{"compound": "N_O-H complex near the amorphous Al2O3/bixbyite In2O3(001) interface", "system": "2.5 Å away from interface 1, within the bixbyite In2O3", "method": "HISS", "remark": "one site in one model; the passivant doesn't stay bonded at the defect; its depth differs with its charge; the same calculation in HSE06 missed its lab check", "EV-referenced ε(+4/+1) of bixbyite In2O3 [eV]": 1.59, "EV-referenced ε(+1/0) of bixbyite In2O3 [eV]": 1.96}